Computed values

formula	space group	method	volume [Å^3/atom]
SrLuAgSe3	C2/m, No. 12	PBEsol	24.6